First-principles data

Within a collision-limit estimate on ωB97M(2)//PBE0-D3(BJ), the gas-phase reaction Sr(NEt2)2 → Sr(NEt2) + NEt2 (remark: not checked against measurements) is found to have a maximum possible log10 k∞ at 200 °C, k∞ in s⁻¹ of -9.7, a maximum possible log10 k∞ at 300 °C, k∞ in s⁻¹ of -4.7 and a maximum possible log10 k∞ at 400 °C, k∞ in s⁻¹ of -1.2.
Within CCSD(T)//ωB97X-D3(BJ), the gas-phase dissociative electron attachment e⁻ + CrOCl3 → CrCl3 + O⁻ (remark: not checked against measurements; some of this molecule's thresholds have a large triples correction) is found to have a 0 K thermochemical limit for the reaction of 3.04 eV.
A germanium-on-silicon substitution in alpha-quartz silicon dioxide (q = 0) was studied in r2SCAN (remark: such values missed their lab check; the frozen core may make Si's shifts 10 to 20% too large), where its Si 2p ΔBE (initial state, defective minus perfect crystal, 4-atom average at 3.1 Å from the defect center) equals -0.01 eV and its initial-state Si 2p core-level binding energy shift relative to the pristine crystal for an atom 4.9 Å from the defect center equals 0.04 eV.
Within r2SCAN+rVV10, the reaction Si-O + H2 → Si-H + H-O of one molecule with one Si-O bond in Si30C10O55H30 model of organosilicate glass (SiCOH) with a methyl-to-silicon ratio of 1:3 (product state for one 1.62 Å Si–O bond chosen for a low-energy transition state, attacked Si bonded to 4 O, leaving O bonded to 2 Si with a bond angle of 122°) (remark: the glass is a bond-switching model) is found to have a Si(attacked)–O(leaving) distance of 3.16 angstrom, a distance of the molecule's attacking hydrogen atom from the attacked silicon atom of 1.46 angstrom, a distance of the transferred hydrogen from the incoming molecule's attacking hydrogen of 2.49 angstrom and a separation between the departing oxygen and the hydrogen being transferred of 0.97 angstrom.
An In atom (neighbours O at 2.14, 2.19, 2.20, 2.22, 2.31 and 2.34 Å; nearest metal In at 3.30 Å; 4.3 Å from the defect) at an O vacancy (charge +1; the missing O was bonded to 3 In and 1 Zn; nearest metals In at 1.9 Å, Zn at 2.2 Å, In at 2.3 Å, In at 2.4 Å and Ga at 3.3 Å) in amorphous indium gallium zinc oxide with an atomic ratio of In:Ga:Zn = 2:1:1 was studied in r2SCAN (remark: not checked against measurements; a learned potential made the glass; this method's Ga and In couplings were 30 to 70% too small in two measured radicals; the isotropic part lacks core polarization; this form is never the stable one in HSE06), where its isotropic hyperfine interaction with the indium-115 nucleus equals 97.0 MHz, its principal value of A(¹¹⁵In) with the smallest magnitude equals 94.0 MHz, its ¹¹⁵In HFCC (intermediate-magnitude principal component) equals 94.0 MHz and its strongest principal hyperfine coupling to the indium-115 nucleus equals 103 MHz.
Within LDA on r2SCAN+rVV10 geometries, a freestanding Hf0.5Zr0.5O2 membrane with (011) faces and 6 cation layers, derived from the monoclinic P21/c polymorph (alternating Hf and Zr planes, bare surfaces) (remark: not checked against measurements) is found to have a surface formation energy (mean of both faces) of 1.75 J/m2, an E − E(bulk monoclinic P21/c) of 685.3 meV per cation and a magnitude of the vacuum-level offset between the two faces of 0.00 eV.
A silver-on-gallium substitution in β-gallium(III) oxide in No. 12 (on Ga bonded to 6 O at 2.00 Å on average, magnetization 1 μB per cell at charge -1 and 0 μB per cell at charge -2) was studied in HSE06 (remark: the host also self-traps holes; such energies were too low in their lab check), where its vertical emission energy for recombination of a valence band hole with the defect in charge state -2 equals 2.12 eV.
Within HSE06 on r2SCAN geometries, an O atom (bonded to 2 Ga and 2 Zn at 1.85 to 2.17 Å) in amorphous GaZnO_x (Ga/Zn = 1/2) (defect-free, melt-quenched sample 2) (remark: such values missed their lab check; a learned potential made the glass) is found to have a NQCC C_Q for ¹⁷O of -2.90 MHz.
ion-pair production in the gas phase (e + Pd(CO)2 → CO⁺ + Pd(CO)⁻ + e) was studied in r2SCAN-D4//ωB97X-D3(BJ) (remark: not checked against measurements), where its 0 K thermochemical limit for the reaction equals 14.81 eV.
The ruthenium interstitial in Ta2C (tantalum hemicarbide) in No. 164 was studied in RPBE on r2SCAN geometries (remark: not checked against measurements; a lower, disordered structure isn't counted), where its impurity formation energy of Ru with μ_Ru = E_bulk(Ru) equals 6.22 eV.
N on O's site in amorphous InGaZnO4 of low density (5.53 g/cm³) (at an O site originally bonded to Ga at 1.83 Å, Zn at 1.98 Å, In at 2.16 Å, Zn at 2.49 Å) was studied in HISS (remark: a learned potential made the glass; not checked against measurements, and a related check on crystals missed; one site in one model), where its (-/+) CTL below the CBM equals 1.44 eV and its (-/+) CTL above the VBM equals 2.00 eV.
The reaction O-H* + MoCl5 → O-MoCl4* + HCl at a full inhibitor layer of (dimethylamino)trimethylsilane (bound by SiMe3(NMe2) + H* → SiC3H9* + C2H7N; 2.7 per nm²) on a-Al2O3 with a surface OH coverage of 7.2 per nm² (lateral cell area 1.11 nm², under 10 Pa of gas) was studied in transition-state theory on r2SCAN+rVV10 (remark: not checked against measurements; one patch of a glass that a learned potential made; the slab has a lower form; with estimated vibrations), where its Arrhenius parameter E_a for the rate constant from the adsorbed state at 400 °C equals 1.06 eV, its log10 of the prefactor of the reaction from the adsorbed state in s⁻¹ at 400 °C equals 11.7, its log k (base 10, k in s⁻¹) for the surface reaction from the adsorbed state at 400 °C equals 3.8, its log10 of the reverse rate constant in s⁻¹ at 400 °C equals 12.1 and its log10 of the fraction of impinging molecules that react at 400 °C equals -8.8.